Formula & Case & Theory & Remark & Shortest bond length Al-Al [Å] & Longest bond length Al-Al [Å] & Bond length Al-Cl (to the adsorbate) [Å] & Bond length Al-Ta (to the adsorbate) [Å] \\
\hline
clean Al(111) surface & surface Al atom (bonded to 6 Al, and to Cl and Ta of the adsorbate; 0.3 Å above the adsorbate-free surface's top heavy atom) beside the adsorbed product of the step TaCl5 → TaCl4* + Cl*, at a coverage of 0.91/nm² & r2SCAN+rVV10 & the product may have lower forms & 2.80 & 2.87 & 2.35 & 3.07 \\